Q: What does DFT (PBEsol) give for CdMg2Se5Zn2 (Imm2)?
A: The calculated Eg is 1.33 eV.

Task: estimate the r2SCAN meta-GGA result for a neutral Mg vacancy in MgAgP (F-43m) (24-atom cell, from the pure elements) (remark: doubtful).
Answer: ΔEf 2.14 eV

Q: What does BLYP give for an Ir-for-Ru substitution (Ir_Ru) in FeSi-type RuSi (substitution level 1/16) (remark: doubtful)?
A: The net spin magnetic moment per cell is 0.473 Bohr magnetons and the largest on-site spin moment is 0.053 Bohr magnetons.

Q: What does r2SCAN meta-GGA give for a neutral vacant Ge site (Va_Ge) in Ga4GeSe7 (Pc) (periodic cell with 48 atoms)?
A: The net spin magnetic moment per cell is 2 Bohr magnetons and the largest on-site spin moment is 0.320 Bohr magnetons.